CsPuI6 (space group P-1)
functional: r2SCAN+U
DOS-weighted average of E − E_VBM over occupied I 5p states: -1.40 eV

Pd5Zn (space group R32)
functional: r2SCAN
volume-normalised absorption cross-section of a small spherical particle in water over 400–700 nm: 17 μm²/μm³
volume-normalised absorption cross-section of a small spherical particle in water over 700–1350 nm: 4.5 μm²/μm³

NiRhPd (space group I4mm)
functional: r2SCAN
principal component of the electric field gradient at the palladium site: 1.54 ×10²¹ V/m²
asymmetry parameter η of the Pd EFG tensor: 0.00
absolute value of the nuclear quadrupole coupling constant of palladium: 24.5 MHz
highest-frequency Pd NQR line: 7.36 MHz

Cs3InP2 (space group P-1)
functional: r2SCAN+rVV10
energy separation ΔE to the next valence band: 0.02 eV